Calculated properties

Crystal & Case & Method & Remark & Result \\
\hline
amorphous oxide with a metal composition of In:Ga:Zn = 1:4:1 & O atom (bonded to 2 Ga and 1 Zn at 1.81 to 2.03 Å), pristine structure from quench run 3 & HSE06 on r2SCAN geometries & such values missed their lab check; a learned potential made the glass & ¹⁷O C_Q 5.49 MHz \\
amorphous gallium-zinc oxide (2:1 Ga:Zn) & O atom (bonded to 3 Ga at 1.83 to 1.95 Å), pristine structure from quench run 6 & HSE06 on r2SCAN geometries & such values missed their lab check; a learned potential made the glass & ¹⁷O C_Q 6.05 MHz \\
amorphous oxide with a metal composition of In:Ga:Zn = 1:1:4 & O atom (bonded to 1 Ga and 2 Zn at 1.79 to 1.95 Å), pristine structure from quench run 6 & HSE06 on r2SCAN geometries & such values missed their lab check; a learned potential made the glass & ¹⁷O C_Q 4.92 MHz \\
amorphous indium-gallium oxide (2:1 In:Ga) & O atom (bonded to 2 In and 1 Ga; to 3 In and 1 Ga without the defect; 2.72 Å from the defect) at an O vacancy (charge 0; the missing O was bonded to 1 In and 2 Ga; nearest metals In at 1.5 Å, Ga at 1.9 Å, In at 3.2 Å, Ga at 3.2 Å and Ga at 3.4 Å) & HSE06 on r2SCAN geometries & such values missed their lab check; a learned potential made the glass; includes a lasting rearrangement of the glass & ¹⁷O C_Q 5.48 MHz \\
amorphous In-Ga oxide (In:Ga = 1:2) & O atom (bonded to 3 Ga; 2.60 Å from the defect) at an O vacancy holding two H (charge +2; as one H on metal and a hydroxyl; the missing O was bonded to 2 In and 1 Ga; nearest metals Ga at 1.9 Å, In at 2.3 Å, In at 2.4 Å, In at 3.4 Å and Ga at 3.5 Å) & LAK on r2SCAN geometries & such values missed their lab check; a learned potential made the glass; includes a lasting rearrangement of the glass & ¹⁷O C_Q 4.46 MHz \\
amorphous oxide with a metal composition of In:Ga:Zn = 1:3:6 & O atom (bonded to 1 Ga and 3 Zn at 1.85 to 2.08 Å), pristine structure from quench run 5 & HSE06 on r2SCAN geometries & such values missed their lab check; a learned potential made the glass & ¹⁷O C_Q -3.60 MHz \\
amorphous In-Zn oxide (In:Zn = 5:1) & O atom (neighbours Zn at 2.00 Å (which has 4 O), In at 2.10 Å (6 O), In at 2.12 Å (5 O); 3.22 Å from the defect) at an O vacancy holding one H (charge +1; as H on metal; the missing O was bonded to 3 In and 1 Zn; nearest metals In at 2.1 Å, In at 2.2 Å, In at 2.6 Å, Zn at 3.3 Å and In at 3.4 Å) & HSE06 on r2SCAN geometries & such values missed their lab check; a learned potential made the glass & ¹⁷O C_Q 4.98 MHz; η (EFG) 0.55 \\
amorphous indium-zinc oxide (1:5 In:Zn) & O atom (bonded to 1 In and 3 Zn; 3.55 Å from the defect) at interstitial H (charge -1; as a hydroxyl; nearest metals Zn at 2.4 Å, Zn at 2.4 Å, Zn at 2.5 Å, Zn at 2.6 Å and Zn at 2.6 Å) & r2SCAN meta-GGA & such values missed their lab check; a learned potential made the glass; it may ionize in a larger cell; metals trap two of the electrons, and in HSE06 such forms are almost never as stable as charge +1; includes a lasting rearrangement of the glass & ¹⁷O C_Q 2.59 MHz; η (EFG) 0.31 \\
amorphous gallium-zinc oxide (1:5 Ga:Zn) & O atom (bonded to 4 Zn; 3.28 Å from the defect) at interstitial H (charge -1; as a hydroxyl; nearest metals Zn at 2.5 Å, Zn at 2.5 Å, Zn at 2.6 Å, Zn at 2.6 Å and Zn at 2.9 Å) & HSE06 on r2SCAN geometries & such values missed their lab check; a learned potential made the glass; it may ionize in a larger cell; metals trap two of the electrons, and in HSE06 such forms are almost never as stable as charge +1; includes a lasting rearrangement of the glass & ¹⁷O C_Q 1.54 MHz \\
amorphous form of Ga₂O₃ & O atom (bonded to 3 Ga at 1.82 to 1.89 Å), pristine structure from quench run 7 & HSE06 on r2SCAN geometries & such values missed their lab check; a learned potential made the glass & ¹⁷O C_Q 5.68 MHz \\
amorphous indium-gallium oxide (3:1 In:Ga) & O atom (bonded to 3 In and 1 Ga; 3.30 Å from the defect) at an O vacancy holding two H (charge +2; as one H on metal and a hydroxyl; the missing O was bonded to 3 In and 1 Ga; nearest metals In at 2.1 Å, Ga at 2.2 Å, In at 2.2 Å, In at 2.5 Å and In at 3.4 Å) & LAK on r2SCAN geometries & such values missed their lab check; a learned potential made the glass & ¹⁷O C_Q -3.05 MHz \\
amorphous indium-gallium oxide (1:5 In:Ga) & O atom (bonded to 3 Ga at 1.85 to 1.93 Å) (the higher in coupling of 2 such), pristine structure from quench run 8 & HSE06 on r2SCAN geometries & such values missed their lab check; a learned potential made the glass & ¹⁷O C_Q 6.23 MHz \\